1. Rb2AuSb (space group Cmcm, #63): hybrid DFT (HSE06) computed E_g^dir 1.67 eV, bandgap calculated with spin–orbit coupling (SOC) 1.60 eV, computed min. direct gap (incl. SOC) 1.60 eV
2. SrZnF5 (space group C2/c, #15): DFT (r2SCAN) electron effective mass m* 24.00 m_0
3. Ca2Pt2In3Ge (space group Cm, #8): DFT (r2SCAN) ratio of absorption cross-section to particle volume for a small sphere suspended in water at wavelengths of 400 to 700 nm 18 μm²/μm³, ratio of absorption cross-section to particle volume for a small sphere suspended in water at wavelengths of 700 to 1350 nm 6.2 μm²/μm³
4. SrRhIr (space group Imma, #74): DFT (r2SCAN) worst-axis resistivity scaling figure of merit ρ_0 × λ 16.6 ×10⁻¹⁶ Ω m²
5. GaV2O5 (space group P-1, #2): hybrid DFT (HSE06) magnitude of the largest V magnetic moment within atomic spheres 1.51 μB
6. BaCaRh4 (space group F-43m): DFT (r2SCAN) unscreened Drude ħω_p 4.30 eV, ħω of the lowest plasmon 8.83 eV, plasmonic FOM (−Re ε/Im ε) at 633 nm 0.72, solar absorptance at zero transmittance 35 %, VLT (10 nm film) 30 %, average interband contribution to Im(ε) in the 800–2500 nm range 47
7. SrAg2In6 (space group P4/mmm, #123): DFT (r2SCAN) orbital-resolved DOS at E_F for Sr 4d (eV⁻¹ per Sr atom) 0.41, orbital-resolved DOS at E_F for Ag 4d (eV⁻¹ per Ag atom) 0.040, orbital-resolved DOS at E_F for In 5s (eV⁻¹ per In atom) 0.11, orbital-resolved DOS at E_F for In 5p (eV⁻¹ per In atom) 0.39
8. Rb2KRhCl6 (space group P-3m1): r2SCAN+rVV10 electron effective mass m* 1.80 m_0
9. LuAuAl (space group P-62m): DFT (r2SCAN) imaginary dielectric function ε_2 (interband only) at 0.5 eV 22, imaginary dielectric function ε_2 (interband only) at 0.75 eV 24, imaginary dielectric function ε_2 (interband only) at 1 eV 25, imaginary dielectric function ε_2 (interband only) at 1.25 eV 30, imaginary dielectric function ε_2 (interband only) at 1.5 eV 29, imaginary dielectric function ε_2 (interband only) at 2 eV 20
10. Zr8Co2Ni (space group C2/m, #12): DFT (r2SCAN) modulus of rigidity (G) 36.8 GPa, Young's modulus E 99.3 GPa, Poisson's ratio (μ) 0.35, crystallographic density D_x 7.02 g cm⁻³, bulk modulus under hydrostatic loading 109 GPa, universal anisotropy index A^U 0.26
11. ThCuPO (space group P4/nmm): hybrid DFT (HSE06) bandgap calculated with spin–orbit coupling (SOC) 0.00 eV
12. Li2ZnSe2 (space group P3m1): r2SCAN+rVV10 energy offset between the first and second valence bands 0.02 eV
13. K4CdCl6 (space group R-3c, #167): r2SCAN+rVV10 K 3p electron count per atom (filled states) 6.0, K 3p-band center vs. VBM (occupied states) -11.25 eV, Cd 4d electron count per atom (filled states) 10, Cd 4d-band center vs. VBM (occupied states) -6.32 eV, Cl 3p electron count per atom (filled states) 5.8, Cl 3p-band center vs. VBM (occupied states) -0.97 eV
14. Sr2RhPd3Ga4 (space group P-4m2): DFT (r2SCAN) worst-axis resistivity scaling figure of merit ρ_0 × λ 25.9 ×10⁻¹⁶ Ω m²
15. YCoCuSi2 (space group I-4m2, #119): DFT (r2SCAN) μ_0M_s 0.22 T, spin polarization at E_F -9 %
16. Cs2TcO4 (space group Pnma, #62): DFT (r2SCAN) Cs 5p electron count per atom (filled states) 5.9, Cs 5p-band center vs. VBM (occupied states) -9.15 eV, Tc 4d electron count per atom (filled states) 4.5, Tc 4d-band center vs. VBM (occupied states) -6.45 eV, O 2p electron count per atom (filled states) 4.9, O 2p-band center vs. VBM (occupied states) -4.62 eV